Computed values

- Hf4SnC3 in P63/mmc, no. 194: PBEsol net magnetization 0.00 μB per atom
- Sc2Ni2In in Cmmm: r2SCAN net magnetization 0.00 μB per atom
- Co2AlO4 in Imma, no. 74: r2SCAN net magnetization 0.00 μB per atom
- Mg6Ge2Si in Immm: HSE06 net magnetization 0.00 μB per atom
- Gd2Co2Hg in Cmmm, no. 65: r2SCAN net magnetization 2.54 μB per atom
- TbRe2SiC in Cmcm, no. 63: r2SCAN (remark: 4f moments left out) net magnetization 0.00 μB per atom
- mullite-type Al5O6(BO3): HSE06 net magnetization 0.00 μB per atom
- Hf3Ru3SiAs2 in P-62m, no. 189: r2SCAN net magnetization 0.00 μB per atom
- cubic lanthanum aluminum oxide in Pm-3m, no. 221: HSE06 net magnetization 0.00 μB per atom
- MgHgO2 in R-3m, no. 166: r2SCAN net magnetization 0.00 μB per atom
- Cs2Li3GaO4 in Ibam, no. 72: r2SCAN net magnetization 0.00 μB per atom
- MgCd4S5 in I-4m2, no. 119: r2SCAN+rVV10 net magnetization 0.00 μB per atom
- Bi4O7 in P-1, no. 2: HSE06+D3 net magnetization 0.00 μB per atom
- Si2BP in Pna21, no. 33: r2SCAN net magnetization 0.00 μB per atom
- Sr3MoN4 in Pbca, no. 61: r2SCAN net magnetization 0.00 μB per atom
- Hf2NbC3 in P-3m1: r2SCAN+rVV10 net magnetization 0.00 μB per atom
- Ba3Pt2Bi3 in Cmcm, no. 63: r2SCAN+rVV10 net magnetization 0.00 μB per atom
- zirconium nitride fluoride (ZrNF) in P21/m, no. 11: optB86b-vdW net magnetization 0.00 μB per atom
- Co6Al19 in C2/m, no. 12: MS2 net magnetization 0.00 μB per atom
- CdInSbTe in Pmn21, no. 31: r2SCAN net magnetization 0.00 μB per atom
- MgCrVO4 in Imma: r2SCAN+U net magnetization 0.14 μB per atom
- ZnAlSbS in R3m, no. 160: r2SCAN+rVV10 net magnetization 0.00 μB per atom
- LiSn4Te5 in I4/mmm, no. 139: r2SCAN+rVV10 net magnetization 0.00 μB per atom
- PtAs in P63/mmc, no. 194: r2SCAN net magnetization 0.00 μB per atom